With DFT-HSE06, we obtain for IrB (space group I41md) an electronic density of states near the Fermi level (within about 0.2 eV) of 0.238 states/eV per atom and a mean Fermi velocity ⟨vF⟩ of 4.439 10⁵ m/s.
Calculations on Hf1 Pd6 Zn1 (space group #123) with DFT-r2SCAN yield an electronic density of states near the Fermi level (within about 0.2 eV) of 0.734 states/eV per atom.
With DFT-HSE06, we obtain for Mn1 Ru1 Te4 (space group #10) an electronic density of states near the Fermi level (within about 0.2 eV) of 0.442 states/eV per atom, a spin polarization near the Fermi level of -11.71 % and a maximum spin magnetic moment on a single atom of 3.993 μB.
Calculations on Ir3 Pd1 Y4 (space group #123) with rMS-RPBEl yield an electronic density of states near the Fermi level (within about 0.2 eV) of 0.520 states/eV per atom.
With DFT-PBEsol, we obtain for Co1 Fe1 Rh1 Si1 (space group #216) (uniaxial [001] strain of -2%) an electronic density of states near the Fermi level (within about 0.2 eV) of 1.326 states/eV per atom, a mean Fermi velocity ⟨vF⟩ of 2.070 10⁵ m/s, a spin polarization near the Fermi level of -68.24 %, a maximum spin magnetic moment on a single atom of 2.831 μB, a strain energy Es of -0.500 meV atom⁻¹ and a σ_uniaxial (tensile > 0) of -0.036 GPa.
With HISS+SOC, we obtain for Hf1 Ir1 Sn1 (space group #216) an electronic density of states near the Fermi level (within about 0.2 eV) of 0.885 states/eV per atom and a mean Fermi velocity ⟨vF⟩ of 3.262 10⁵ m/s.
With r2SCAN-L, we obtain for Pt1 Ru2 (space group #139) an electronic density of states near the Fermi level (within about 0.2 eV) of 0.900 states/eV per atom and a mean Fermi velocity ⟨vF⟩ of 5.331 10⁵ m/s.
With vdW-DF2, we obtain for ZnGa3Ge4 (space group Imm2) an electronic density of states near the Fermi level (within about 0.2 eV) of 0.378 states/eV per atom.